Calculated properties

According to HISS, a-In-Ga-O (In:Ga = 1:1) containing an H_i defect (sample #1 (180 atoms), Fermi level at the CBM, relative to ½H2) (remark: a learned potential made the glass; not checked against measurements) has a lowest defect formation energy over all sites, charge state +1 of -0.85 eV and an energy of formation at the most favourable site (charge -1, only the hydride included at -1) of 0.35 eV. At the DD-PBE0 level, an O vacancy in amorphous InGaZnO4 of low density (4.75 g/cm³) (168-atom sample no. 1, Fermi level at the conduction band minimum, against ½O2) (remark: a learned potential made the glass; not checked against measurements) shows a lowest defect formation energy over all sites, charge state +2 of 4.27 eV and a lowest defect formation energy over all sites, charge state 0 of 2.48 eV. At the DD-PBE0 level, oxygen vacancy in amorphous indium–gallium–zinc oxide (In:Ga:Zn atomic ratio 10:1:1) (sample #6 (177 atoms), Fermi level at the CBM, relative to ½O2) (remark: a learned potential made the glass; not checked against measurements; corrected for the glass's own relaxation) shows a lowest defect formation energy over all sites, charge state +2 of 1.62 eV and a lowest defect formation energy over all sites, charge state 0 of 2.08 eV. According to HISS, H at an interstitial site in amorphous In-Ga-Zn oxide (In:Ga:Zn = 2:1:3 at. ratio) (sample #2 (162 atoms), Fermi level at the CBM, relative to ½H2) (remark: a learned potential made the glass; not checked against measurements) has a lowest defect formation energy over all sites, charge state +1 of -0.93 eV and an energy of formation at the most favourable site (charge -1, only the hydride included at -1) of 0.33 eV. At the HSE level, a-In-Zn-O (In:Zn = 1:3) containing an H_i defect (sample #1 (153 atoms), Fermi level at the CBM, relative to ½H2) (remark: a learned potential made the glass; not checked against measurements) shows a lowest defect formation energy over all sites, charge state +1 of -1.20 eV and an energy of formation at the most favourable site (charge -1, only the hydride included at -1) of 1.07 eV. According to HISS, amorphous In2O3 containing an H_i defect (sample #3 (180 atoms), Fermi level at the CBM, relative to ½H2) (remark: a learned potential made the glass; not checked against measurements; includes a lasting rearrangement of the glass) has a formation energy of a hydroxyl with two nearby trapped electrons at the most stable site in charge state -1 of -0.61 eV. According to HSE06 (relaxed in HSE06), interstitial H in amorphous Ga-Zn oxide (Ga:Zn = 1:1) (162-atom sample no. 3, Fermi level at the conduction band minimum, against ½H2) (remark: a learned potential made the glass; not checked against measurements; includes a lasting rearrangement of the glass) has a formation energy of a hydroxyl with two nearby trapped electrons at the most stable site in charge state -1 of -0.28 eV. According to HSE06 (relaxed in HSE06), V_O defect in amorphous In-Zn oxide, In/Zn = 1/1 (sample #3 (162 atoms), Fermi level at the CBM, relative to ½O2) (remark: a learned potential made the glass; not checked against measurements) has a lowest defect formation energy over all sites, charge state +2 of 1.34 eV and a lowest defect formation energy over all sites, charge state 0 of 2.58 eV. According to HSE, H at an interstitial site in amorphous In-Ga-Zn oxide (In:Ga:Zn = 1:2:1 at. ratio) (sample #6 (171 atoms), Fermi level at the CBM, relative to ½H2) (remark: a learned potential made the glass; not checked against measurements; includes a lasting rearrangement of the glass) has a formation energy of a hydroxyl with two nearby trapped electrons at the most stable site in charge state -1 of 0.06 eV. According to r²SCAN, V_O in a-Ga2O3 (sample #8 (180 atoms), Fermi level at the CBM, relative to ½O2) (remark: a learned potential made the glass; not checked against measurements) has a lowest defect formation energy over all sites, charge state +2 of 3.79 eV and a lowest defect formation energy over all sites, charge state 0 of 2.92 eV. At the HISS level, an O vacancy in amorphous In-Ga-Zn oxide (In:Ga:Zn = 2:1:2) (mean over samples, Fermi level at the conduction band minimum, against ½O2) (remark: a learned potential made the glass; not checked against measurements) shows a lowest defect formation energy over all sites, charge state +2 of 2.62 eV and a lowest defect formation energy over all sites, charge state 0 of 2.64 eV. According to HISS, oxygen vacancy in amorphous indium–gallium–zinc oxide (In:Ga:Zn atomic ratio 3:1:1) (sample #5 (168 atoms), Fermi level at the CBM, relative to ½O2) (remark: a learned potential made the glass; not checked against measurements) has a lowest defect formation energy over all sites, charge state +2 of 3.31 eV and a lowest defect formation energy over all sites, charge state 0 of 2.73 eV.